Computed values

When Ba$_2$Ru$_4$As$_3$P (space group Amm2, #38) is calculated with PBEsol (remark: without LO-TO splitting), the top zone-centre optical mode is 380 cm^-1.
We ran PBEsol on CoRhAs$_2$ (space group Pmc2$_1$, #26) (remark: without LO-TO splitting) and found that its top zone-centre optical mode is 285 cm^-1.
We ran SevenNet-0+D3(BJ) (machine-learned potential) on Bi$_3$Se$_3$O$_2$ (space group I4/mmm, #139) (remark: without LO-TO splitting) and found that its top zone-centre optical mode is 402 cm^-1.
We ran PET-MAD-S 1.6 (machine-learned potential) on a sheet of B2NSb (+0.75% biaxial strain in its plane) (remark: without LO-TO splitting) and found that its top zone-centre optical mode is 1143 cm^-1.
We ran HSE06+D3(BJ) on C$_{12}$H$_9$NOS$_2$ (space group P2$_1$/c, #14) (remark: doubtful: the cell isn't fully relaxed; without LO-TO splitting) and found that its top zone-centre optical mode is 3287 cm^-1.
When AlB2-type HfB$_2$ (ε_[0001] = +1%, uniaxial) is calculated with CHGNet 0.3.0 (machine-learned potential) (remark: without LO-TO splitting), the top zone-centre optical mode is 752 cm^-1.
When V$_5$Mo$_4$ (space group P$\bar{3}$m1, #164) is calculated with PBEsol (remark: without LO-TO splitting), the top zone-centre optical mode is 293 cm^-1.
When USeAs (space group P4/nmm) is calculated with r2SCAN (remark: doubtful; without LO-TO splitting), the top zone-centre optical mode is 186 cm^-1.